Q: What does r2SCAN on HSE06 geometries give for Ir on Si's site in beta-Si3N4 (P63/m) (charge 0, spin 1/2, about Cs symmetry)?
A: The sum of Ir atomic spin populations is 0.54 electrons, the sum of N atomic spin populations is 0.40 electrons and the sum of Si atomic spin populations is 0.06 electrons.